DFT results

When the gas-phase dissociation HfCl3(OMe)⁺ → HfCl2(OMe)⁺ + Cl is calculated with ωB97M-V//ωB97X-D3(BJ) (remark: not checked against measurements), the reaction energy for dissociation at 0 K is 1.81 eV.
We ran ωB97M-V//ωB97X-D3(BJ) on the gas-phase dissociation RuF⁺ → Ru + F⁺ (remark: not checked against measurements; unsure, as CCSD(T) disagrees; includes a large, rough spin-orbit shift; an atom's spin-orbit lowering may be too small) and found that its reaction energy for dissociation at 0 K is 13.67 eV.
When gas-phase cleavage of Mo(CO)(PH3)⁺ into Mo(PH3) and CO with charge retention on CO is calculated with ωB97M-V//ωB97X-D3(BJ) (remark: not checked against measurements; a species has a lower, rearranged form), the reaction energy for dissociation at 0 K is 9.78 eV.
When IrF(CO)3⁻(g) → IrF(CO)2⁻(g) + CO(g) is calculated with ωB97M-V//ωB97X-D3(BJ) (remark: not checked against measurements), the reaction energy for dissociation at 0 K is 0.96 eV.
When the gas-phase dissociation SeMe(NHMe)⁺ → Se(NHMe) + CH3⁺ is calculated with ωB97M-V//ωB97X-D3(BJ) (remark: not checked against measurements), the reaction energy for dissociation at 0 K is 4.48 eV.
We ran ωB97M-V//ωB97X-D3(BJ) on loss of Cl⁺ from gas-phase ZrCl(OH)3⁺ leaving neutral Zr(OH)3 (remark: not checked against measurements; a structure keeps a stray imaginary mode) and found that its reaction energy for dissociation at 0 K is 7.69 eV.
We ran ωB97M-V//ωB97X-D3(BJ) on the gas-phase dissociation AlHMe2⁺ → AlMe2⁺ + H (remark: not checked against measurements) and found that its reaction energy for dissociation at 0 K is 0.48 eV.
When the gas-phase dissociation HNEt2⁺ → CH3CH2NHCH2CH2 + H⁺ (parent molecule: diethylamine) is calculated with ωB97M-V//ωB97X-D3(BJ) (remark: not checked against measurements), the reaction energy for dissociation at 0 K is 9.81 eV.